{"compound": "cubic AgSc2Se4", "space_group": "Fd-3m, no. 227", "method": "r2SCAN+rVV10", "nearest-neighbour Ag–Se distance [Å]": 2.57, "nearest-neighbour Sc–Se distance [Å]": 2.69}
{"compound": "Ti3S4", "space_group": "C2/m", "method": "r²SCAN", "nearest-neighbour Ti–S distance [Å]": 2.42}
{"compound": "tetragonal Ni12PtGa3", "space_group": "P4/mmm, no. 123", "method": "r²SCAN", "nearest-neighbour Ni–Ga distance [Å]": 2.49, "Ni–Ni nearest-neighbor distance [Å]": 2.50, "nearest-neighbour Ni–Pt distance [Å]": 2.52}
{"compound": "monoclinic K3La2BiTe6", "space_group": "C2/m, no. 12", "method": "r2SCAN+rVV10", "nearest-neighbour Bi–Te distance [Å]": 3.17, "nearest-neighbour La–Te distance [Å]": 3.23, "nearest-neighbour K–Te distance [Å]": 3.50}
{"compound": "cubic MgNi2Sb", "space_group": "Fm-3m, no. 225", "method": "r²SCAN", "nearest-neighbour Mg–Ni distance [Å]": 2.65, "nearest-neighbour Ni–Sb distance [Å]": 2.65}
{"compound": "rhombohedral BaAu9In2", "space_group": "R-3m, no. 166", "method": "r²SCAN", "Au–Au nearest-neighbor distance [Å]": 2.74, "nearest-neighbour Au–In distance [Å]": 3.12, "nearest-neighbour Ba–Au distance [Å]": 3.32}
{"compound": "trigonal CsCaErBr6", "space_group": "P312, no. 149", "method": "r2SCAN+rVV10", "nearest-neighbour Er–Br distance [Å]": 2.77, "nearest-neighbour Ca–Br distance [Å]": 2.88, "nearest-neighbour Cs–Br distance [Å]": 3.56}
{"compound": "CoSn2", "space_group": "C2/m", "method": "r²SCAN", "Co–Co nearest-neighbor distance [Å]": 2.46, "nearest-neighbour Co–Sn distance [Å]": 2.65}